Computed values

[PBEsol on rescaled r²SCAN geometries] copper (Fm-3m), (111) cleavage with Sn replacing Cu atoms at the fracture plane, 9.04 Sn atoms/nm² (1 per 2 primitive surface cells), charge-neutral supercell, cleaved between atomic layers 2.06 Å apart (remark: not checked against measurements; the guests by themselves already part the crystal): relaxed W_sep (total for the two surfaces) = 1.415 J m⁻²
[PBEsol on rescaled r²SCAN geometries] Ir (Fm-3m), cleavage through a sheet of Re on Ir sites in the (111) plane, 3.91 Re per nm² or 1 per 4 primitive cells of the plane, neutral cell, cut between atomic planes 2.22 Å apart (remark: not checked against measurements): relaxed W_sep (total for the two surfaces) = 5.57 J m⁻²